Computed values

compound; case; theory; remark; result
wurtzite gallium mononitride; Ir interstitial defect (Ir_{i}), charge +2, spin 1/2, about Cs symmetry, nucleus: Ga with 4 N at 1.89 to 2.12 Å and 1 Ir at 2.54 Å, 2.54 Å from the atom with the most spin; HSE06; "this charge is never the stable one; the isotropic part lacks core polarization"; "principal ⁶⁹Ga hyperfine value (smallest in size) -50.2 MHz; principal ⁶⁹Ga hyperfine value (middle in size) -54.0 MHz; principal ⁶⁹Ga hyperfine value (largest in size) -55.8 MHz"
monoclinic hafnium dioxide; substitutional Os on the Hf site (OsHf), charge +1, spin 3/2, about C1 symmetry, nucleus: O with 1 Os at 1.89 Å and 2 Hf at 2.11 to 2.20 Å, 1.89 Å from the atom with the most spin; r2SCAN on HSE06 geometries; in a test radical the isotropic part was over 25% off the all-electron value; "isotropic ¹⁷O hyperfine coupling a -9.48 MHz; axial ¹⁷O hyperfine coupling b (A∥ = a + 2b) 5.24 MHz"
wurtzite ZnO with Li on 4.17% of the cation sites and compensating vacancies on 2.08% of the O sites; stress-free, one quasi-random Zn46Li2O47 cell, lowest unconstrained path found for polarization reversal in 48 formula units; PBEsol; not checked against measurements; switching barrier 51.1 meV per formula unit
bare InP(110); "surface In atom (bonded to 3 P, and to N of the adsorbate; 0.4 Å below the adsorbate-free surface's top heavy atom) beside intact adsorbed pyridine, coverage 0.68 per nm²"; r2SCAN on r2SCAN+rVV10 geometries; -; "Bader charge of In (ground state) 1.00 e; Bader charge of In (with the core hole, counting its charge) 1.17 e"
non-crystalline Ga-Zn oxide of metal composition Ga:Zn = 1:1; "Zn atom (neighbours O at 1.84, 1.86 and 2.05 Å; nearest metal Zn at 2.67 Å; 2.53 Å from the defect) at an O vacancy (charge +2; the missing O was bonded to 2 Ga and 1 Zn; nearest metals Ga at 2.0 Å, Ga at 2.1 Å, Zn at 2.5 Å, Ga at 3.3 Å and Ga at 3.4 Å)"; HSE06 on r2SCAN geometries; "such values missed their lab check; a learned potential made the glass; the sign means little, as η is near 1"; "quadrupole coupling C_Q of ⁶⁷Zn 48.4 MHz; field-gradient asymmetry η 1"
amorphous In-Ga-Zn oxide (In:Ga:Zn = 3:1:1); metal atom (of those within 4 Å) whose 1s level changes most at interstitial H (charge +1); HSE06 ΔSCF on r2SCAN geometries; "not checked against measurements; a learned potential made the glass; some sites include a lasting rearrangement of the glass"; scatter (1σ) of the core-level Zn 2p binding-energy shift (over 6 sites where that is Zn) 0.11 eV
clean Ru(0001) surface after addition of 7.9 Cl/nm²; recoil ejection of RuCl from the surface, kick along the outward normal to the group fragment of 1 Ru and 1 Cl as a whole with ligands that it shared with its neighbours, which has 9 Ru-Ru, 2 Ru-Cl and 2 Cl-Ru bonds to the surface and whose Ru lies 2.09 Å below the highest atom, 0.76 nm² cell at 0 K; RPBE on r2SCAN geometries; the same calculation in r2SCAN missed its lab check on differences between elements' cohesive energies; frozen-atom removal energy (to take neutral fragment of 1 Ru and 1 Cl far away with every atom frozen) 6.79 eV
CO on the Si-terminated PtSi(011) surface (axes b < a < c) with a precoverage of 12.7 Pt per nm²; 1.58 nm² surface supercell; optB88-vdW//rev-vdW-DF2; "the same calculation in rev-vdW-DF2 missed its lab check on clean surfaces; the surface itself rearranges; the layer rearranges into a lower form than its reference; an adsorbed state may be short-lived; the layer has a lower arrangement that the search missed; the layer is metastable"; "adsorption energy (negative if bound) -1.80 eV; change in adsorption energy from the clean surface (positive if weaker) -1.19 eV"